r²SCAN gives Ru1 S1 Se1 (Fdd2) an a-axis hole effective mass of 0.60 m₀, a hole effective mass along b of 1.5 m₀ and a hole effective mass along the c axis of 1.8 m₀.

r²SCAN predicts that Bi1 Cl1 F3 Rb1 (C2/m) has a hole effective mass along b of 5.0 m₀ and an a-axis hole effective mass of 8.6 m₀.

r²SCAN+rVV10 gives C2H5NaO6P2Zn (P21/c) a hole effective mass along b of 2.1 m₀, a mh* (19° from a) of 3.6 m₀ and an effective mass of holes at 19° to the ab-plane normal of 15 m₀.

r²SCAN predicts that the yttrium gold sulfide Y3AuS6 (P-1) has a mh* (5° from b) of 0.30 m₀, a mh* (15° from a) of 2.7 m₀ and an effective mass of holes at 10° to the ab-plane normal of 12 m₀.